compound	symmetry	case	functional	remark	result
Al(CH<sub>3</sub>CH(CH<sub>2</sub>)CH<sub>3</sub>)2Cl* on CoAl(110) with mixed Al/Co termination	-	-	detailed balance with unit sticking on optB88-vdW//rev-vdW-DF2	the same calculation in rev-vdW-DF2 missed its lab check on binding energies; some starts fell apart, so it may be short-lived	common logarithm of the desorption rate coefficient k<sub>des</sub> in s⁻¹ at 200 °C -3.8; common logarithm of the desorption rate coefficient k<sub>des</sub> in s⁻¹ at 300 °C 0.1; common logarithm of the desorption rate coefficient k<sub>des</sub> in s⁻¹ at 400 °C 2.9
OH-terminated amorphous Al<sub>2</sub>O<sub>3</sub> (7.2 OH nm⁻²)	-	full inhibitor layer of pentanenitrile (bound by BuCN + H* → C5H10N*), inhibitor coverage 4.5 nm⁻² (molecules), 1.11 nm² cell	r2SCAN+rVV10	one patch of a glass that a learned potential made; sensitive to the site; the slab has a lower form; this layer may not form	energy of the highest occupied electronic state of the slab with respect to the vacuum level -5.87 eV; vacuum-referenced conduction band minimum (CBM) of the slab -1.90 eV
melt-quenched amorphous InGaZnO<sub>4</sub> (quench rate 3 K/ps)	-	O atom (bonded to 2 In, 1 Ga and 1 Zn; 2.87 Å from the defect) at an O vacancy holding one H (charge +1; as H on metal; the missing O was bonded to 2 In and 1 Zn; nearest metals Zn at 1.8 Å, In at 2.1 Å, In at 2.1 Å, Ga at 3.3 Å and Zn at 3.5 Å)	r²SCAN	not checked against measurements; a learned potential made the glass; without the cell's charged background, about 0.2 eV higher per unit of positive charge; with the core hole its sign may differ	initial-state ΔBE(O 1s) vs. the O mean in the defect-free film 0.66 eV; O 1s binding energy shift without final-state effects, relative to the same atom in the absence of the defect 0.23 eV
homogeneous gas reaction in which Ru(CH<sub>2</sub>CHCHCH<sub>2</sub>)(CO)<sub>2</sub> oxidatively adds Si<sub>2</sub>H<sub>6</sub> to afford Ru(CH<sub>2</sub>CHCHCH<sub>2</sub>)(SiH<sub>3</sub>)<sub>2</sub>(CO)<sub>2</sub>	-	-	transition-state theory with Eckart tunneling on r2SCAN-D4//ωB97X-D3(BJ)	the same calculation in ωB97M-V missed its lab check on rates; overstated, as the saddle lies below the reactants; may be far slower at low pressure	log10 of the high-pressure-limit rate constant (cm³ molecule⁻¹ s⁻¹) at 100 °C -12.0; log10 of the high-pressure-limit rate constant (cm³ molecule⁻¹ s⁻¹) at 200 °C -12.7; log10 of the high-pressure-limit rate constant (cm³ molecule⁻¹ s⁻¹) at 300 °C -13.1; log10 of the high-pressure-limit rate constant (cm³ molecule⁻¹ s⁻¹) at 400 °C -13.4
Mn at the Σ5 (210)[001] symmetric tilt grain boundary in fcc Cu	-	substituting for Cu, 1.17 solute atoms per nm²	LDA + Landauer transport	the same calculation in r2SCAN missed its lab check on pure metals' clean boundaries; what a magnetic solute adds depends strongly on the functional; may not be converged	solute-induced increase in specific grain boundary resistance 0.057 fΩ m²; specific resistance 0.194 fΩ m²; 1 − T̄ (T̄ = mean electron transmission probability) 18.4 %; Landauer conductance per unit cross-sectional area 0.9469 ×10¹⁵ S/m²
adsorbed SiI<sub>2</sub> on the Si termination of C49-TiSi<sub>2</sub>(021) (indexed with a < c < b)	-	-	detailed balance with unit sticking on RPBE//rev-vdW-DF2	the same calculation in rev-vdW-DF2 missed its lab check on binding energies; an adsorbate has partly split; some starts fell apart, so it may be short-lived	common logarithm of the desorption rate coefficient k<sub>des</sub> in s⁻¹ at 200 °C 4.2; common logarithm of the desorption rate coefficient k<sub>des</sub> in s⁻¹ at 300 °C 6.5; common logarithm of the desorption rate coefficient k<sub>des</sub> in s⁻¹ at 400 °C 8.0
H scission step BH<sub>2</sub>OC(CH<sub>3</sub>)(CHC(CH<sub>3</sub>)(O))* → BHOC(CH<sub>3</sub>)(CHC(CH<sub>3</sub>)(O))* + H* on the (0001) facet of Ru	-	-	r2SCAN+rVV10//rev-vdW-DF2	the same calculation in rev-vdW-DF2 missed its lab check	forward activation barrier from the adsorbed reactant 0.03 eV; transition-state level on the energy profile, with the gas-phase reactant as zero -3.26 eV
aqueous reaction in which the HO<sub>2</sub>⁻ anion oxidizes the germanium–tin bond of the GeSn model cluster GeH<sub>3</sub>-SnH<sub>3</sub>	-	concerted oxidation with 3 additional explicit waters, etchant concentration 1 mol L⁻¹	LC-ωPBE-D3(BJ)/SMD//B3LYP-D4	this method missed its lab check	Gibbs free energy of activation ΔG‡ at 25 °C for the greatest climb from the reactants or any previously reached minimum 134.0 kJ mol⁻¹; log₁₀(k<sub>TST</sub>/s⁻¹) per bond (25 °C, [etchant] = 1 M) -10.7
zinc-blende AlAs	F-43m	Cu on Al's site	r²SCAN	-	minimum Cu–As interatomic distance in charge state -1 2.39 Å; copper displacement from the lattice site in the -1 charge state 0.02 Å; minimum Cu–As interatomic distance in charge state -2 2.37 Å; copper displacement from the lattice site in the -2 charge state 0.00 Å
amorphous phase of In-Ga-Zn-O with 2:3:1 cation stoichiometry	-	O atom (bonded to 2 In, 1 Ga and 1 Zn at 1.85 to 2.20 Å), sample 1, generated by quenching, no defect introduced	r2SCAN with semicore states	such values missed their lab check; a learned potential made the glass	¹⁷O quadrupolar coupling constant C_Q -2.92 MHz
fluorinated rutile SnO2(110), with 9.3 F per nm²	-	reaction SnCl* + F* + HCl(g) → SnCl2* + HF(g) at a top Sn atom (originally bonded to 5 O and 1 F), 1.29 nm² cell	rev-vdW-DF2//r2SCAN+rVV10	not checked against measurements; a state may be metastable; sensitive to the slab's thickness	reaction energy of the ligand's uptake 2.01 eV
silicon (100) surface, 2×1 dimer reconstruction, with one hydrogen atom on each dimer atom	-	reaction Si-H* + Ru(cymene)(chd) → Si-Ru(cymene)(chd·H)* (Ru(cymene)(chd) = (1,3-cyclohexadiene)(p-cymene)ruthenium), 1.18 nm² supercell, gas pressure 10 Pa	transition-state theory on optB88-vdW//r2SCAN+rVV10	r2SCAN+rVV10 missed its lab check on sticking probabilities; a lower path may exist; crowded by its periodic images; the path runs on past a lower product; the product can fall back, so it assumes a further step that takes 1 s; the saddle covers only part of the step; with estimated vibrations	common logarithm of the net per-site reaction rate in s⁻¹ at 150 °C, competition from other reactions ignored -6.2; common logarithm of the net per-site reaction rate in s⁻¹ at 250 °C, competition from other reactions ignored -5.8; common logarithm of the net per-site reaction rate in s⁻¹ at 350 °C, competition from other reactions ignored -7.1; common logarithm of the net per-site reaction rate in s⁻¹ at 450 °C, competition from other reactions ignored -8.0
polar orthorhombic (Pca21) ZrO<sub>2</sub> with Sc on 3.12% of the cation sites and Cl on 1.56% of the anion sites	-	relaxed lattice parameters and positions (zero stress), one Zr<sub>31</sub>ScO<sub>63</sub>Cl SQS, no configurational averaging	LDA	-	direction-averaged clamped-strain static permittivity 24.7; static dielectric constant along the long a axis at fixed strain 21.5; static dielectric tensor component ε<sub>22</sub> at constant strain 26.6; static dielectric constant along the polar c axis at fixed strain 25.9
Si<sub>3</sub>N<sub>4</sub>/Si(001) interface	-	Si atom (bonded to 1 H at 1.50 Å and 3 Si at 2.36 to 2.40 Å; bonded to the added H; 2.4 Å into the Si from the interface) at a Si vacancy with added 2 H (charge +1; spin moment 1 μB; 3.8 Å into the Si from the interface) in a stack	PBEsol ΔSCF on HSE06 geometries	atoms' shifts narrowly missed their lab check; one small model of the interface; the mean of any spin-split line; the frozen core made Si's shifts 12% too large in test molecules	Si 2p core-level shift relative to the mean binding energy inside defect-free Si 0.20 eV
gas-phase reaction GaH3 + NH3 → GaH2(NH2) + H2	-	-	PBE0-D3(BJ)	not checked against measurements; the barrier from the reactants' complex may be much higher	ΔH‡ (298 K), one step, relative to separated reactants 51.6 kJ mol⁻¹; ΔS<sub>act</sub> at 298 K, 1 bar (one step, reactants at infinite separation) -133 J/(mol K)
hydrogenated amorphous silicon carbon nitride (SiCN:H) with 21 at.% H (model composition Si<sub>46</sub>N<sub>32</sub>C<sub>26</sub>H<sub>28</sub>)	-	reaction Si-C + HF → Si-F + H-C of one molecule with one Si-C bond, at one 1.96 Å Si–C bond selected for a low transition-state energy, attacked Si coordinated by 1 N and 3 C, leaving C by 4 Si at 85°, 110° and 132° to that bond	r2SCAN+rVV10	the glass is a bond-switching model; this glass's gap and easiest reactions may be those of defects	change in zero-point energy on forming the prereaction complex from the gas-phase molecule and the empty glass 0.06 eV; ΔE<sub>ZPE</sub> at the TS (vs. free gas + empty glass) -0.03 eV; ZPE correction to the reaction energy (from the gas-phase molecule and pristine glass) 0.14 eV